Calculated properties

| Compound | Case | Theory | Shortest bond from adsorbate C to surface Ru [Å] | Longest Ru-C bond length within the adsorbate [Å] | Longest C-C bond length within the adsorbate [Å] |
|---|---|---|---|---|---|
| Ru(C6H6)(chd) adsorbed on Ru(0001) precovered with 7.5 CO per nm² | 1.59 nm² cell, chd: 1,3-cyclohexadiene | rev-vdW-DF2 | 2.26 | 2.30 | 1.54 |